CaMgAg2 in Fm-3m by DFT (r2SCAN) → formation energy per atom -0.22 eV atom⁻¹